monoclinic Sr6S5Se in No. 12, +0.75% biaxial strain in the (001) plane | DFT-PBEsol | V/N 27.3 Å³ per atom